First-principles data

Compound	Space group	System	Method	Calculated band gap Eg [eV]
Sc3ZnN	Cmcm	(110) surface, 6.3 Å film	DFT-PBEsol	0.0
tetragonal MgMo4Ir5 (110)	P4/mmm	thickness t = 7.8 Å	DFT-HSE06	0.0
Ir3Co	I4/mmm	-	DFT-HSE06	0.0
tetragonal PdAg2 (001)	I4/mmm	thickness t = 5.9 Å	SCAN+rVV10	0.0
triclinic AgAu5Sn4Sb4	P-1	-	DFT-PBEsol	0.0
CaZn2AlSi	-	(100) film, about 12 Å thick ({100} on the underlying tetragonal axes)	DFT-HSE06	0.0
monoclinic VAu	P21/m	-	PBEsol+DMFT	0.0
monoclinic ZrTaC (110)	C2/m	thickness t = 6.1 Å	SG4	0.0